Task: estimate the SevenNet-0 (machine-learned potential) result for La5As4Bi (#139) (under uniaxial strain of -2% in the [110] direction).
Answer: V/N 30.7 Å^3/atom

Q: What does PBEsol+D3(BJ) give for Cu7Ag (#187)?
A: The electronic DOS in a window of about ±0.2 eV centered on the Fermi energy is 0.348 states/eV per atom.

Q: What does LDA+U+SOC give for anti-ThCr2Si2-type Gd2BiO2 (-2% equibiaxial strain in (001))?
A: The magnetic moment per atom is 2.78 Bohr magnetons per atom.

Task: estimate the r²SCAN+D3(BJ) result for CdPI (#63).
Answer: V/N 31.0 Å^3/atom

Q: What does rVV10 give for C8H8O2S2 (#2) (remark: doubtful)?
A: The directional harmonic mean hole mass ⟨1/m_h*⟩⁻¹ is 3.011 m₀.

Q: What does r2SCAN meta-GGA give for Sc4PSe3 (#139)?
A: The formation energy per atom is -1.85 eV/atom.

Task: estimate the SOGGA result for Fe2NiZnP (#123) (remark: not the ground state).
Answer: compression modulus 131 GPa

Task: estimate the vdW-DF3-opt2 result for CaAl2SnO6 (#164).
Answer: calculated energy band gap 0.43 eV

Q: What does DFT (PBEsol) give for Hg7Se6Te (#160)?
A: The formation energy per atom is -0.18 eV/atom.

Task: estimate the PET-OMat-S (machine-learned potential) result for ZrW2AlC2 (#194).
Answer: arithmetic mean of the Voigt and Reuss shear moduli 114.5 GPa, VRH Young's modulus 292.1 GPa, C11 351.7 GPa, C12 139.6 GPa, C13 163.7 GPa and C33 312.6 GPa

Task: estimate the PBEsol+SOC result for Ag4Fe2Sn2Se7S (#6).
Answer: magnetic moment per atom 0.00 Bohr magnetons per atom

Q: What does B1WC give for ZrRuFeSi (#216)?
A: The calculated lowest direct band-gap energy E_dir is 1.527 eV.

Q: What does TASK give for InSnCrCl6 (#143)?
A: The calculated energy band gap is 1.64 eV.

Task: estimate the r2SCAN meta-GGA result for La2BiAlO6 (#87).
Answer: electron effective mass 0.89 m₀

Q: What does r2SCAN meta-GGA give for La3NbO7 (Cmcm) (+2.4% uniaxial strain along [010])?
A: The calculated lowest direct band-gap energy E_dir is 3.522 eV.

Task: estimate the r²SCANh result for In5AlP4Sb2 (#6).
Answer: calculated energy band gap 0.56 eV

Task: estimate the HSE06 hybrid DFT result for PbSn2Be2Te5 (#107).
Answer: calculated lowest direct band-gap energy E_dir 0.545 eV

Q: What does HSE06 hybrid DFT give for Pt2Al3 (P-3m1) (-2.4% uniaxial strain along [0001])?
A: The electronic DOS in a window of about ±0.2 eV centered on the Fermi energy is 0.158 states/eV per atom and the uniaxial stress (+ tensile, − compressive) is -7.253 GPa.

Q: What does DFT (PBEsol) give for RbGdSeS (P2/m)?
A: The density ρ is 5.121 g/cc, the mean nearest-neighbor separation is 2.935 Å, the a is 7.171 Å, the b-axis length is 4.142 Å, the unit-cell parameter c is 8.087 Å and the angle between the a and c axes of the conventional cell is 107.2 degrees.

Q: What does TASK give for CO2 (P42/mnm) (at 0.5 GPa)?
A: The calculated energy band gap is 9.24 eV.

Task: estimate the r2SCAN meta-GGA result for Y2Ni4AlGe3 (#115) (uniaxial ε_[100] = +3%, ε_⊥ = 0).
Answer: mean nearest-neighbor separation 2.513 Å, shortest Y–neighbor distance in the first coordination shell 3.089 Å and longest Y bond length in the first coordination shell 3.251 Å

Q: What does r2SCAN meta-GGA give for TiMoCo3Pt3 (#115)?
A: The electronic DOS in a window of about ±0.2 eV centered on the Fermi energy is 0.640 states/eV per atom, the near-E_F spin polarization is -24.90 % and the maximum spin magnetic moment on a single atom is 1.799 μ_B.

Task: estimate the rigid-ion Morse (force field) result for Ca2ZnO3 (#164).
Answer: arithmetic mean of the Voigt and Reuss shear moduli 54.51 GPa, VRH Young's modulus 143.7 GPa, C11 178.8 GPa, C12 112.0 GPa, C13 92.95 GPa and C33 232.9 GPa

Task: estimate the HSE06 hybrid DFT result for Ba6AlBiSb (#174) (remark: doubtful: it includes the strain energy of another functional's geometry).
Answer: formation energy per atom -0.69 eV/atom